First-principles data

Formula; Symmetry; System; Functional; Remark; Ionization energy [eV]; experiment
Cs₂SnF₆; P3̄m1, trigonal; (112̄0) facet, 12.6 Å thick; GGA-PBEsol; -; 7.94; -
rocksalt CsCl; -; (110) facet, 7.3 Å thick; MS2; -; 5.53; CsCl (Pm-3m): ionisation energy 7.71 eV (photoelectric threshold)
monoclinic ZrO2; P21/c; (010) surface, 7.9 Å film; DFT-LDA; -; 4.09; -
rutile HfO₂; P4₂/mnm, tetragonal; (100) facet, 12.0 Å thick; GGA-PBEsol; -; 7.73; -
CdSiP₂; R3m, rhombohedral; (112̄0) facet, 3.9 Å thick; GGA-PBEsol; -; 5.69; -
BiSbSeTe₂; R3m, rhombohedral; atomically thin sheet, number of layers: 3; PBE+D3(BJ); doubtful; 4.75; -
BiSb₃S₃Te₃; Cm, monoclinic; atomically thin sheet, thickness 1 layer; PBE+D3(BJ); doubtful; 4.90; -
Si₃H; P3̄m1, trigonal; atomically thin sheet, number of layers: 2; rev-vdW-DF2; -; 4.82; -
BiSbTe₃; R3m, rhombohedral; atomically thin sheet, thickness 1 layer; r2SCAN+D4; doubtful; 5.28; -
In₂AlPAs₂; Cm, monoclinic; (010) facet, 8.2 Å thick; HSE06@PBE; -; 5.57; -
c-BP; -; (110) facet, 11.2 Å thick; PBE+D3(BJ); -; 5.62; -
Mo₂S₃Se; Pm, monoclinic; atomically thin sheet, number of layers: 2; DFT-LDA; doubtful; 4.90; -
InAlN2; P3m1; (11-20) surface, 6.6 Å film; PBE0@PBE; -; 6.53; -
HfZrO₄; Pmmn, orthorhombic; (010) facet, 5.4 Å thick; GGA-PBEsol; -; 4.69; -
SnSiGe₂; P3m1, trigonal; (112̄0) facet, 4.2 Å thick hydrogen-passivated film; GGA-PBE; -; 5.40; -
HfZr₃O₈; Immm, orthorhombic; (001) facet, 10.4 Å thick; AM05; -; 6.79; -
Na₃Cl₂I; P3̄m1, trigonal; (112̄0) facet, 8.5 Å thick; HSE06 hybrid DFT; -; 6.36; -
beta-SnF₂; -; (001) facet, 16.5 Å thick; GGA-PBE; doubtful: the cells may differ in a second way, such as a distortion that only some of them made, so their differences needn't come from the stated change; 5.69; -
alpha-PtO₂; P3̄m1, trigonal; atomically thin sheet, thickness 1 layer; PBE0@PBE; -; 8.60; -
Rh2S3; -; (0001) film, about 8 Å thick, with In for the outermost Rh; HSE06@PBE; -; 6.06; -
monoclinic InSe; C2/m, monoclinic; atomically thin sheet, number of layers: 4; DFT-LDA; -; 5.61; -
InAlO₃; P6₃/mmc, hexagonal; (101̄0) facet, 11.3 Å thick; GGA-PBE; -; 5.67; -
PbSe; Cmcm, orthorhombic; atomically thin sheet, thickness 1 layer; WC; -; 4.52; -
CdSiNSb; P3m1, trigonal; (112̄0) facet, 9.8 Å thick; r2SCAN meta-GGA; -; 4.90; -